DFT results

[r2SCAN+rVV10] Li11Cd7Sn2As8 (P-4m2): net magnetic moment = 0.00 μB per atom
[DFT-r2SCAN] Be15Co8Hf6 (Fm-3m) (remark: the magnetic order is undecided): net magnetic moment = 0.00 μB per atom
[r2SCAN+rVV10] Ag4BaTe3 (Cm): net magnetic moment = 0.00 μB per atom
[r2SCAN+rVV10] CaIS2Sb (C2/m): net magnetic moment = 0.00 μB per atom
[r2SCAN+rVV10] GaKPb2 (P4/mmm): net magnetic moment = 0.00 μB per atom
[DFT-r2SCAN] CIn2N2O2 (P-3m1): net magnetic moment = 0.00 μB per atom
[r2SCAN+rVV10] magnesium bromide (Fd-3m): net magnetic moment = 0.00 μB per atom
[DFT-r2SCAN] Al2BaGe2O8 (P-31c): net magnetic moment = 0.00 μB per atom
[DFT-r2SCAN] O3PbTh (P4/mmm): net magnetic moment = 0.20 μB per atom
[r2SCAN+rVV10] NaCl-type scandium monoxide: net magnetic moment = 0.00 μB per atom
[r2SCAN+rVV10] Br6KV (Pa-3): net magnetic moment = 0.00 μB per atom
[DFT-r2SCAN] F6HfZn (P312): net magnetic moment = 0.00 μB per atom
[vdW-DF-cx] NbSe2Br2 (P-1): net magnetic moment = 0.00 μB per atom
[DFT-r2SCAN] H2ORbSc (P4/mmm): net magnetic moment = 0.00 μB per atom
[DFT-r2SCAN] B6Ho2Ni3 (Cmmm) (remark: 4f moments left out; the magnetic order is undecided): net magnetic moment = 0.05 μB per atom
[DFT-r2SCAN] dimolybdenum carbide (P-31m): net magnetic moment = 0.00 μB per atom
[r2SCAN+rVV10] K3PO2S2 (Pnma): net magnetic moment = 0.00 μB per atom
[r2SCAN+rVV10] BaCaCl8 (P2/m): net magnetic moment = 0.00 μB per atom
[r2SCAN+rVV10] Br3KMg (P63/mmc): net magnetic moment = 0.00 μB per atom
[DFT-r2SCAN] HNiTi3 (P42/mmc) (remark: the magnetic order is undecided): net magnetic moment = 0.00 μB per atom
[r2SCAN+rVV10] Li4CeSi2 (R-3m): net magnetic moment = 0.00 μB per atom
[DFT-HSE06] PWO (P2/c): net magnetic moment = 0.00 μB per atom
[DFT-HSE06] BN (P63/mmc): net magnetic moment = 0.00 μB per atom
[DFT-r2SCAN] Ga6Sr (Cmmm): net magnetic moment = 0.00 μB per atom
[r2SCAN+rVV10] molybdenum borocarbide (Cmcm): net magnetic moment = 0.00 μB per atom
[DFT-r2SCAN] Mg2P2Zn (P3m1): net magnetic moment = 0.00 μB per atom
[DFT-r2SCAN] GeHZr (Cmcm): net magnetic moment = 0.00 μB per atom
[DFT-r2SCAN] AsLiMoO6 (Pna21): net magnetic moment = 0.00 μB per atom
[DFT-r2SCAN] CaGaLi (Pnma): net magnetic moment = 0.00 μB per atom
[r2SCAN+rVV10] Cs2ZrH4F2 (I4/mmm): net magnetic moment = 0.00 μB per atom
[DFT-r2SCAN] AlO2Tl (Pnma): net magnetic moment = 0.00 μB per atom
[DFT-PBEsol] TcZr2 (I4/mmm): net magnetic moment = 0.00 μB per atom